According to r2SCAN+rVV10, FrPbCl3 (space group P4/mbm) has an average electron effective mass of 0.31 mₑ.

According to r2SCAN+U, Rb2NpW3O12 (space group R-3m) has an E_f of -2.47 eV atom⁻¹.

According to r²SCAN, Y3Rh9Sn3B2 (space group P-62m) has a compression modulus of 178 GPa.

At the r²SCAN level, MnPd6Pt5 (space group Cmmm) shows a N(EF) including spin-orbit coupling of 1.32 per eV per atom.